Calculated properties

With PBE, we obtain for RuNi in Pm-3m, no. 221 a near-Fermi-level density of states (DOS, window half-width ≈ 0.2 eV) of 1.191 states/eV per atom and an average Fermi velocity of 4.078 10⁵ m/s.
With PBE, we obtain for a 2D sheet of CrMoO$_6$ a near-Fermi-level density of states (DOS, window half-width ≈ 0.2 eV) of 0.148 states/eV per atom.
With PBEsol, we obtain for Ni$_3$Sn$_2$Sb$_2$ in C2/m, no. 12 (+2% isotropic strain within the (001) plane) a near-Fermi-level density of states (DOS, window half-width ≈ 0.2 eV) of 0.468 states/eV per atom.
Calculations on Co3Au in Pm-3m (+4.5% uniaxial strain along [111]) with PBE yield a near-Fermi-level density of states (DOS, window half-width ≈ 0.2 eV) of 1.030 states/eV per atom, an average Fermi velocity of 3.271 10⁵ m/s, a spin polarization around the Fermi energy of -73.02 % and a max. atomic spin moment m$_s$ of 1.773 Bohr magnetons.